PET-OMat-S (machine-learned potential) run on ReZrSe4 [Cmmm] (remark: without LO-TO splitting) finished: maximum zone-center phonon frequency (no LO-TO splitting) = 249 cm⁻¹
PET-OMat-S (machine-learned potential) run on MgMn6Se5Te2 [R3m, no. 160] (remark: without LO-TO splitting) finished: maximum zone-center phonon frequency (no LO-TO splitting) = 300 cm⁻¹
PET-MAD-S 1.6+D3(BJ) (machine-learned potential) run on InB3N4 [Imm2, no. 44] (remark: without LO-TO splitting) finished: maximum zone-center phonon frequency (no LO-TO splitting) = 1660 cm⁻¹
EAM (force field) run on ZrTaAl [P63/mmc, no. 194] (remark: without LO-TO splitting) finished: maximum zone-center phonon frequency (no LO-TO splitting) = 270 cm⁻¹
MACE-MPA-0+D3(BJ) (machine-learned potential) run on BaSr2Bi2O6 [I4/mmm, no. 139] (remark: without LO-TO splitting) finished: maximum zone-center phonon frequency (no LO-TO splitting) = 624 cm⁻¹
PET-MAD-S 1.6 (machine-learned potential) run on Sc2GaAl3 [R-3m, no. 166] (remark: without LO-TO splitting) finished: maximum zone-center phonon frequency (no LO-TO splitting) = 457 cm⁻¹
rVV10 run on C4Cl3CoO4Si [R3, no. 146] (remark: without LO-TO splitting) finished: maximum zone-center phonon frequency (no LO-TO splitting) = 2076 cm⁻¹
PBEsol run on Zr6RuRh [I4/mmm] (remark: without LO-TO splitting) finished: maximum zone-center phonon frequency (no LO-TO splitting) = 205 cm⁻¹
PET-OMAD-S (machine-learned potential) run on Sc6C [P-31m, no. 162] (remark: without LO-TO splitting) finished: maximum zone-center phonon frequency (no LO-TO splitting) = 489 cm⁻¹
PET-OMat-S (machine-learned potential) run on Sc2MnIr3 [P-3m1, no. 164] (remark: without LO-TO splitting) finished: maximum zone-center phonon frequency (no LO-TO splitting) = 278 cm⁻¹
PET-OMat-S (machine-learned potential) run on Pd9Pb2Ge [P-3m1, no. 164] (remark: without LO-TO splitting) finished: maximum zone-center phonon frequency (no LO-TO splitting) = 187 cm⁻¹
SevenNet-l3i5 (machine-learned potential) run on LaBi2 [Cmce, no. 64] (remark: without LO-TO splitting) finished: maximum zone-center phonon frequency (no LO-TO splitting) = 109 cm⁻¹
PBEsol run on GdPd2In3 [P6/mmm] (remark: without LO-TO splitting) finished: maximum zone-center phonon frequency (no LO-TO splitting) = 244 cm⁻¹
PET-OMat-S (machine-learned potential) run on CaHg3STe3 [Amm2] (remark: without LO-TO splitting) finished: maximum zone-center phonon frequency (no LO-TO splitting) = 213 cm⁻¹
PET-MAD-S 1.6 (machine-learned potential) run on TaNb2VN4 [Pmm2, no. 25], at 6 GPa (remark: without LO-TO splitting) finished: maximum zone-center phonon frequency (no LO-TO splitting) = 733 cm⁻¹
EAM (force field) run on CoPt4 [I4/mmm, no. 139] (remark: without LO-TO splitting) finished: maximum zone-center phonon frequency (no LO-TO splitting) = 234 cm⁻¹
HSE06 run on TaRuFeAl [F-43m, no. 216] (remark: without LO-TO splitting) finished: maximum zone-center phonon frequency (no LO-TO splitting) = 326 cm⁻¹
HSE06+D3(BJ) run on CS14 [R-3m, no. 166], at 3 GPa (remark: without LO-TO splitting) finished: maximum zone-center phonon frequency (no LO-TO splitting) = 1562 cm⁻¹
PBEsol run on RbAuSe [Cmcm, no. 63], (001) biaxial strain, ε = -1% (remark: without LO-TO splitting) finished: maximum zone-center phonon frequency (no LO-TO splitting) = 235 cm⁻¹
SevenNet-0+D3(BJ) (machine-learned potential) run on SrCa4MgS6 [C2/m, no. 12] (remark: without LO-TO splitting) finished: maximum zone-center phonon frequency (no LO-TO splitting) = 282 cm⁻¹
PBEsol run on ScZrNO2 [Imma] (remark: without LO-TO splitting) finished: maximum zone-center phonon frequency (no LO-TO splitting) = 753 cm⁻¹
PET-OMat-S (machine-learned potential) run on Ir3Co2 [Cmmm, no. 65] (remark: without LO-TO splitting) finished: maximum zone-center phonon frequency (no LO-TO splitting) = 317 cm⁻¹
EAM (force field) run on Ta2MoCo9 [R3m, no. 160] (remark: without LO-TO splitting) finished: maximum zone-center phonon frequency (no LO-TO splitting) = 296 cm⁻¹
HSE06 run on Nb5Pb [Cmmm, no. 65] (remark: without LO-TO splitting) finished: maximum zone-center phonon frequency (no LO-TO splitting) = 236 cm⁻¹